First-principles data

Cu2O doped to 10^19.85 cm⁻³ with magnesium and grown at 835 °C with the anion chemical potential a fraction 1 of the way from the anion-poor to the anion-rich limit by VASP (PBEsol) => acceptor level measured from the valence-band edge 0.145 eV
GaN doped to 10^16 cm⁻³ with magnesium and grown at 1400 °C with the anion chemical potential a fraction 1 of the way from the anion-poor to the anion-rich limit by VASP (PBEsol with hybrid band edges) => acceptor level measured from the valence-band edge 0.529 eV